Computed values

Task: estimate the PBEsol+DMFT result for As2La2O2TiZn (P-4m2) (under uniaxial strain of +0.75% in the [100] direction).
Answer: largest lasting moment of a d shell in the paramagnet 0.477 μB, largest instantaneous moment of a d shell 1.696 μB and mass enhancement of the quasiparticles 1.346

Task: estimate the PBEsol+DMFT result for Mg2N2Ni3Y3 (R-3m).
Answer: largest lasting moment of a d shell in the paramagnet 0.058 μB, largest instantaneous moment of a d shell 0.995 μB and mass enhancement of the quasiparticles 1.146

Q: What does PBEsol+DMFT give for Co2Rh3Pt2 (C2/m)?
A: The largest lasting moment of a d shell in the paramagnet is 1.228 μB, the largest instantaneous moment of a d shell is 1.810 μB and the mass enhancement of the quasiparticles is 2.160.

Q: What does PBEsol+DMFT give for Ti (Pm-3n)?
A: The largest lasting moment of a d shell in the paramagnet is 0.453 μB, the largest instantaneous moment of a d shell is 1.722 μB and the mass enhancement of the quasiparticles is 1.349.